{"compound": "Hf5Ni3", "space_group": "P4/mmm", "method": "PET-OMat-S (machine-learned potential)", "remark": "without LO-TO splitting", "highest optical phonon frequency at Γ [cm⁻¹]": 152}
{"compound": "Al2SeS", "space_group": "P2/m", "method": "r2SCAN", "remark": "without LO-TO splitting", "highest optical phonon frequency at Γ [cm⁻¹]": 480}
{"compound": "hexagonal LaAgGa", "space_group": "P63/mmc, no. 194", "method": "PET-OMat-S (machine-learned potential)", "remark": "without LO-TO splitting", "highest optical phonon frequency at Γ [cm⁻¹]": 156}
{"compound": "rhombohedral Ag2TiCl6", "space_group": "R-3, no. 148", "method": "PET-MAD-S 1.6+D3(BJ) (machine-learned potential)", "remark": "without LO-TO splitting", "highest optical phonon frequency at Γ [cm⁻¹]": 318}
{"compound": "CaReF6", "space_group": "R-3m", "method": "SevenNet-0 (machine-learned potential)", "remark": "without LO-TO splitting", "highest optical phonon frequency at Γ [cm⁻¹]": 630}
{"compound": "monoclinic C5H3Cl2HgI2P", "space_group": "C2/c, no. 15", "method": "MACE-MPA-0+D3(BJ) (machine-learned potential)", "remark": "without LO-TO splitting", "highest optical phonon frequency at Γ [cm⁻¹]": 3069}
{"compound": "CaLa2O4", "space_group": "Fd-3m", "method": "MACE-MPA-0+D3(BJ) (machine-learned potential)", "remark": "without LO-TO splitting", "highest optical phonon frequency at Γ [cm⁻¹]": 466}
{"compound": "orthorhombic MnNi5", "space_group": "Cmmm, no. 65", "method": "PET-OMat-S (machine-learned potential)", "remark": "without LO-TO splitting", "highest optical phonon frequency at Γ [cm⁻¹]": 282}